{"formula": "scandium tungsten carbide ScWC2", "sg": "P63/mmc, no. 194", "xc": "DFT-r2SCAN", "C p-projected N(EF) [per eV per atom of any kind]": 0.328}